Calculated properties

compound, symmetry, theory, ΔEf [eV/atom]
gadolinium magnesium oxide Gd2Mg2O5, "Cmcm, No. 63", DFT-r2SCAN, -3.22
potassium zinc gallium phosphide KZnGaP2, "I-4m2, No. 119", DFT-r2SCAN, -0.48
bismuth tin telluride Bi2SnTe5, "C2, No. 5", r²SCAN+rVV10, -0.23
barium osmium carbide Ba2OsC2, "Cmc2_1, No. 36", DFT-r2SCAN, -0.03